DFT results

Task: estimate the LDA result for tetragonal Al3Cu [P4/mmm].
Answer: density of states within about 0.2 eV of the Fermi energy 0.283 states/eV per atom and mean magnitude of the group velocity on the Fermi surface 10.55 10⁵ m/s